Calculated properties

Within PET-MAD-S 1.6 (machine-learned potential), GaBO2S (Ima2) (+3.6% shear strain between [010] and [001]) is found to have an E_strain of 1.408 meV per atom and a stress in shear of 0.911 GPa. monoclinic Cu₂ZnSnSSe₃ (Cm) ((001)-plane biaxial strain: +3%) was studied in PBEsol+D3(BJ), where its E_strain equals 8.093 meV per atom and its mean biaxial stress (tension positive) equals 2.017 GPa.